formula & symmetry & method & remark & result & expt. \\
\hline
F$_4$Na$_2$Zn & Pbam & r2SCAN meta-GGA & - & formation energy -2.83 eV per atom & - \\
U2FeSb4 & P-4m2 & DFT (PBE) & - & calculated band gap 0.00 eV & - \\
LuNpSe$_4$ & P2$_1$/m & r2SCAN+rVV10 & - & largest atomic moment 3.40 μB; size of the spin polarisation at Fermi level 85 % & - \\
chalcopyrite InAlAs2 & I-42d & r2SCAN meta-GGA & - & formation energy -0.51 eV per atom & - \\
LiPdCrF6 & P-31c & DFT (PBE) & - & formation energy -2.23 eV per atom & - \\
Al$_3$C$_5$Zr$_3$ & R3m & r2SCAN meta-GGA & - & shear modulus 156 GPa; Young's modulus 373 GPa & Al3C5Zr3 (P63/mmc): shear modulus = 157 GPa (ceramic), Young's modulus = 374 GPa (ceramic) \\
Mn$_6$O$_9$Y$_2$ & C2/m & r2SCAN+U & - & density 5.00 g/cm³; energy above competing phases 56 meV/atom & - \\
Na$_3$O$_8$P$_2$Tl & C2/m & r2SCAN meta-GGA & - & volume 12.2 Å³ per atom & - \\
rutile tin dioxide & - & DFT (PBE) & - & formation energy -1.61 eV per atom & formation enthalpy = -577.6 kJ/mol (tetragonal, 298.15 K) \\
Fe$_2$MnSi & Fm$\bar{3}$m & DFT (PBE) & - & formation energy -0.33 eV per atom & - \\
CaGe$_3$ & I4/mmm & r2SCAN meta-GGA & - & magnetic moment 0.00 μB per atom & - \\
Br$_3$Eu$_5$O$_5$ & P3m1 & DFT (PBE) & - & magnetic moment 2.46 μB per atom & - \\
HoS$_3$Si & R$\bar{3}$ & r2SCAN+rVV10 & 4f moments left out & magnetic moment 0.00 μB per atom & - \\
CsTaN2Br6 & I-4m2 & r2SCAN+rVV10 & - & calculated least direct gap 2.20 eV & - \\
MnO$_4$Ta & P2/c & r2SCAN+U & - & density 7.60 g/cm³; energy above competing phases 5 meV/atom & - \\
Fe$_2$NiPt & P4/mmm & DFT (PBE) & - & volume 12.7 Å³ per atom & - \\
Ag$_2$Pd$_5$Sn$_2$Zn & I4/m & r2SCAN meta-GGA & - & volume 16.2 Å³ per atom & - \\
PbCu2Sc2O5 & P21/m & r2SCAN+rVV10 & - & formation energy -2.32 eV per atom & - \\
AsBa$_2$La$_3$Sb$_3$ & P6$_3$/mcm & r2SCAN meta-GGA & the magnetic order is undecided & largest atomic moment 0.06 μB; magnetisation 0.03 T; size of the spin polarisation at Fermi level 38 %; lead of parallel spins over the best other order 2 meV per magnetic atom & - \\
BNaSe$_2$ & I$\bar{4}$ & r2SCAN+rVV10 & - & magnetic moment 0.00 μB per atom & - \\
orthorhombic perovskite NaO$_3$Os & - & r2SCAN meta-GGA & - & magnetic moment 0.00 μB per atom & - \\
Ag$_2$Au$_8$Gd$_5$In$_5$ & I4/mmm & r2SCAN meta-GGA & - & shear modulus 20.9 GPa; Young's modulus 58 GPa & - \\
FeCo5Ge6 & Cmmm & r2SCAN meta-GGA & - & volume 13.8 Å³ per atom & - \\
As$_2$Mg$_4$Mn$_2$Te$_3$ & R$\bar{3}$m & r2SCAN+rVV10 & - & largest atomic moment 4.02 μB; magnetisation 0.00 T; lead of parallel spins over the best other order -323 meV per magnetic atom & - \\